Simulation summary

| compound | symmetry | method | net magnetization [Bohr magnetons per atom] |
|---|---|---|---|
| Zr₃InH₂ | P4/mmm, no. 123 | r2SCAN meta-GGA | 0.0 |
| Na₂AuAs | Cmcm, no. 63 | rev-vdW-DF2 | 0.0 |